First-principles data

PBEsol gives atomic bromine adsorbed on the (0001) surface of Ru (space group No. 194) (A step (close-packed, square microfacet) on (01$\bar{1}$9), unreconstructed, terraces averaging 10.5 Å between alternating A and B steps, 1 Br/8.1 Å of step, fcc threefold hollow at the step, Br–Ru coordination 1 (foot) + 2 (terrace)) a Δz above the unrelaxed step-edge atoms of -0.10 Å, an in-plane offset Δx from the unrelaxed step edge in the step-down direction of 3.11 Å and a d$_{min}$(Br-Ru) of 2.55 Å.